* La8P4Se2S (C2/m), -2.4% uniaxial strain along [010], other dimensions held: DFT-PBEsol density of states within about 0.4 eV of the Fermi level 0.578 states/eV per atom, energy relative to the unstrained cell 9.045 meV/atom, uniaxial stress, positive in tension -4.520 GPa
* In5SbAlN7 (R3m): DFT (r2SCAN) density 7.834 g/cm³, mean distance to the nearest neighbour 2.295 Å, lattice constant a 3.263 Å, lattice constant c 56.60 Å, mean distance from the Sb site to its 6 nearest neighbours 2.427 Å
* NbNi2 (P6_3/mmc, hexagonal): CHGNet 0.3.0 (machine-learned potential) volume 13.0 Å³ per atom
* Fe13Ge3 (Pm-3m), -0.75% uniaxial strain along [110]: PBEsol+DMFT largest lasting moment of a d shell in the paramagnet 2.411 μB, largest instantaneous moment of a d shell 2.644 μB